Simulation summary

Formula & System & Functional & Remark & Result \\
\hline
amorphous In-Ga-Zn oxide (In:Ga:Zn = 1:1:4) & O atom (bonded to 1 Ga and 3 Zn; 2.79 Å from the defect) at an O vacancy (charge +2; the missing O was bonded to 1 Ga and 3 Zn; nearest metals Ga at 1.8 Å, Zn at 2.0 Å, Zn at 2.3 Å, Zn at 2.5 Å and Ga at 2.9 Å) & HSE06 on r2SCAN geometries & such values missed their lab check; a learned potential made the glass & NQCC C_Q for ¹⁷O -2.86 MHz \\
non-crystalline In–Ga–Zn oxide with [In]:[Ga]:[Zn] = 1:4:1 & O atom (bonded to 3 Ga; 3.63 Å from the defect) at an O vacancy holding one H (charge +1; as H on metal; the missing O was bonded to 2 Ga; nearest metals Ga at 1.8 Å, Ga at 2.4 Å, Zn at 2.7 Å, Ga at 2.9 Å and Zn at 3.0 Å) & LAK on r2SCAN geometries & such values missed their lab check; a learned potential made the glass & NQCC C_Q for ¹⁷O 3.30 MHz \\
amorphous GaZnO_x (Ga/Zn = 1/2) & O atom (bonded to 2 Ga and 2 Zn; 2.47 Å from the defect) at an O vacancy holding one H (charge +1; as H on metal; the missing O was bonded to 1 Ga and 3 Zn; nearest metals Ga at 1.8 Å, Zn at 2.3 Å, Zn at 2.4 Å, Zn at 2.5 Å and Zn at 3.6 Å) & HSE06 on r2SCAN geometries & such values missed their lab check; a learned potential made the glass & NQCC C_Q for ¹⁷O -2.30 MHz \\
amorphous InGaO_x (In/Ga = 1/2) & O atom (bonded to 1 In and 3 Ga; 2.62 Å from the defect) at interstitial H (charge +1; as a hydroxyl; nearest metals Ga at 2.3 Å, In at 2.4 Å, In at 2.6 Å, Ga at 2.7 Å and In at 2.9 Å) & LAK on r2SCAN geometries & such values missed their lab check; a learned potential made the glass & NQCC C_Q for ¹⁷O 1.98 MHz \\
amorphous GaZnO_x (Ga/Zn = 1/1) & O atom (bonded to 3 Ga; 3.87 Å from the defect) at interstitial H (charge -1; as a hydroxyl; nearest metals Zn at 2.5 Å, Ga at 2.5 Å, Zn at 2.5 Å, Ga at 2.6 Å and Ga at 3.0 Å) & HSE06 on r2SCAN geometries & such values missed their lab check; a learned potential made the glass; metals trap two of the electrons; includes a lasting rearrangement of the glass & NQCC C_Q for ¹⁷O 5.07 MHz \\
amorphous InGaO_x (In/Ga = 3/1) & O atom (bonded to 4 In at 2.13 to 2.20 Å), defect-free, quenched sample 7 & LAK on r2SCAN geometries & such values missed their lab check; a learned potential made the glass; the sign means little, as η is near 1 & NQCC C_Q for ¹⁷O 1.12 MHz \\
amorphous Ga-Zn oxide (Ga:Zn = 2:1) & O atom (bonded to 3 Ga at 1.82 to 1.99 Å), defect-free, quenched sample 3 & LAK on r2SCAN geometries & such values missed their lab check; a learned potential made the glass & NQCC C_Q for ¹⁷O 5.07 MHz \\
amorphous In-Ga-Zn oxide (In:Ga:Zn = 2:3:1) & O atom (bonded to 3 Ga; to 1 In and 2 Ga without the defect; 2.69 Å from the defect) at an O vacancy with one H 6.0 Å away (charge -1; as H on metal; the missing O was bonded to 1 In and 2 Ga; the metals nearest to the vacant site are In at 2.0 Å, Zn at 2.3 Å, Ga at 2.5 Å, Ga at 3.0 Å and In at 3.1 Å) & LAK on r2SCAN geometries & such values missed their lab check; a learned potential made the glass; it may ionize in a larger cell; metals trap two of the electrons, and in HSE06 such forms are almost never as stable as charge +1 & NQCC C_Q for ¹⁷O 4.16 MHz \\
amorphous In-Ga-Zn oxide (In:Ga:Zn = 1:2:1) & O atom (bonded to 3 Ga and 1 Zn; 3.05 Å from the defect) at an O vacancy (charge +2; the missing O was bonded to 1 In and 2 Ga; nearest metals In at 2.4 Å, Ga at 2.4 Å, Zn at 2.7 Å, Zn at 2.8 Å and Zn at 3.0 Å) & r²SCAN & such values missed their lab check; a learned potential made the glass & NQCC C_Q for ¹⁷O 3.20 MHz; electric field gradient asymmetry parameter 0.70 \\
amorphous InGaO_x (In/Ga = 2/1) & O atom (bonded to 2 In and 1 Ga; 3.83 Å from the defect) at interstitial H (charge +1; as a hydroxyl; nearest metals Ga at 2.5 Å, In at 2.7 Å, In at 2.8 Å, Ga at 3.1 Å and In at 3.1 Å) & r²SCAN & such values missed their lab check; a learned potential made the glass; includes a lasting rearrangement of the glass & NQCC C_Q for ¹⁷O 4.55 MHz; electric field gradient asymmetry parameter 0.58 \\
amorphous In-Zn oxide (In:Zn = 1:3) & O atom (bonded to 1 In and 3 Zn at 1.95 to 2.08 Å) (the lower in coupling of 2 such), defect-free, quenched sample 5 & LAK on r2SCAN geometries & such values missed their lab check; a learned potential made the glass & NQCC C_Q for ¹⁷O 1.50 MHz \\
non-crystalline In–Ga–Zn oxide with [In]:[Ga]:[Zn] = 2:1:3 & O atom (bonded to 4 Zn; 3.25 Å from the defect) at an O vacancy (charge 0; the missing O was bonded to 1 Ga and 3 Zn; nearest metals Ga at 1.6 Å, Zn at 1.7 Å, Zn at 1.9 Å, Zn at 2.4 Å and Zn at 3.4 Å) & r²SCAN & such values missed their lab check; a learned potential made the glass & NQCC C_Q for ¹⁷O 3.63 MHz; electric field gradient asymmetry parameter 0.72 \\
amorphous InGaO_x (In/Ga = 1/1) & O atom (bonded to 2 In and 1 Ga; 3.97 Å from the defect) at interstitial H (charge -1; as a hydroxyl; nearest metals Ga at 2.3 Å, Ga at 2.5 Å, In at 2.6 Å, Ga at 2.6 Å and In at 2.9 Å) & HSE06 on r2SCAN geometries & such values missed their lab check; a learned potential made the glass; metals trap two of the electrons, and in HSE06 such forms are almost never as stable as charge +1; includes a lasting rearrangement of the glass & NQCC C_Q for ¹⁷O 7.28 MHz \\
non-crystalline In–Ga–Zn oxide with [In]:[Ga]:[Zn] = 10:1:1 & O atom (bonded to 3 In; 3.49 Å from the defect) at an O vacancy (charge 0; the missing O was bonded to 4 In; nearest metals In at 1.5 Å, In at 1.9 Å, In at 2.4 Å, In at 2.6 Å and In at 3.7 Å) & LAK on r2SCAN geometries & such values missed their lab check; a learned potential made the glass; includes a lasting rearrangement of the glass & NQCC C_Q for ¹⁷O 4.79 MHz \\
non-crystalline In–Ga–Zn oxide with [In]:[Ga]:[Zn] = 2:1:2 & O atom (bonded to 2 In and 2 Zn at 1.97 to 2.18 Å), defect-free, quenched sample 7 & r2SCAN with semicore states & such values missed their lab check; a learned potential made the glass & NQCC C_Q for ¹⁷O -1.86 MHz \\
amorphous In-Ga oxide (In:Ga = 1:5) & O atom (bonded to 3 In and 1 Ga; 2.68 Å from the defect) at interstitial H (charge -1; as H on metal; nearest metals Ga at 1.5 Å, In at 2.2 Å, Ga at 2.7 Å, Ga at 3.1 Å and Ga at 3.2 Å) & r²SCAN & such values missed their lab check; a learned potential made the glass; usually not the lowest form at this charge & NQCC C_Q for ¹⁷O 2.98 MHz; electric field gradient asymmetry parameter 0.44 \\
InGaZnO$_{4}$ (amorphous) & O atom (neighbours Ga at 1.82 Å (which has 4 O), Ga at 1.89 Å (4 O), In at 2.12 Å (6 O); 2.58 Å from the defect) at interstitial H (charge -1; as H on metal; nearest metals Ga at 1.7 Å, Zn at 1.7 Å, Zn at 2.7 Å, Ga at 3.3 Å and Ga at 3.3 Å) & LAK on r2SCAN geometries & such values missed their lab check; a learned potential made the glass; usually not the lowest form at this charge; includes a lasting rearrangement of the glass & NQCC C_Q for ¹⁷O 4.76 MHz; electric field gradient asymmetry parameter 0.78 \\
non-crystalline In–Ga–Zn oxide with [In]:[Ga]:[Zn] = 4:1:1 & O atom (bonded to 3 In; 3.69 Å from the defect) at an O vacancy with one H 4.1 Å away (charge -1; as H on metal; the missing O was bonded to 3 In and 1 Ga; the metals nearest to the vacant site are In at 1.6 Å, In at 1.7 Å, In at 2.5 Å, In at 3.3 Å and In at 3.4 Å) & LAK on r2SCAN geometries & such values missed their lab check; a learned potential made the glass; it may ionize in a larger cell; metals trap two of the electrons, and in HSE06 such forms are almost never as stable as charge +1 & NQCC C_Q for ¹⁷O 5.31 MHz \\
amorphous InZnO_x (In/Zn = 2/1) & O atom (bonded to 3 In; 3.77 Å from the defect) at interstitial H (charge -1; as H on metal; nearest metals In at 1.8 Å, In at 1.8 Å, In at 3.2 Å, In at 3.5 Å and In at 3.6 Å) & HSE06 on r2SCAN geometries & such values missed their lab check; a learned potential made the glass; usually not the lowest form at this charge; includes a lasting rearrangement of the glass & NQCC C_Q for ¹⁷O 3.61 MHz \\
amorphous InZnO_x (In/Zn = 5/1) & O atom (bonded to 4 In at 2.15 to 2.20 Å), defect-free, quenched sample 7 & r2SCAN with semicore states & such values missed their lab check; a learned potential made the glass; the sign means little, as η is near 1 & NQCC C_Q for ¹⁷O 1.97 MHz \\
non-crystalline In–Ga–Zn oxide with [In]:[Ga]:[Zn] = 3:1:1 & O atom (bonded to 4 In; 2.99 Å from the defect) at an O vacancy (charge +2; the missing O was bonded to 3 In; nearest metals In at 2.4 Å, In at 2.5 Å, In at 3.0 Å, Zn at 3.1 Å and In at 3.2 Å) & r²SCAN & such values missed their lab check; a learned potential made the glass & NQCC C_Q for ¹⁷O -3.33 MHz; electric field gradient asymmetry parameter 0.65 \\
amorphous InZnO_x (In/Zn = 1/5) & O atom (bonded to 4 Zn at 1.86 to 2.03 Å), defect-free, quenched sample 4 & r2SCAN with semicore states & such values missed their lab check; a learned potential made the glass & NQCC C_Q for ¹⁷O -2.71 MHz \\
non-crystalline In–Ga–Zn oxide with [In]:[Ga]:[Zn] = 1:3:2 & O atom (bonded to 2 In and 1 Zn at 2.00 to 2.04 Å), defect-free, quenched sample 6 & r2SCAN with semicore states & such values missed their lab check; a learned potential made the glass & NQCC C_Q for ¹⁷O 5.69 MHz \\
amorphous InZnO_x (In/Zn = 1/2) & O atom (bonded to 2 In and 2 Zn at 1.97 to 2.22 Å), defect-free, quenched sample 4 & LAK on r2SCAN geometries & such values missed their lab check; a learned potential made the glass & NQCC C_Q for ¹⁷O -1.15 MHz \\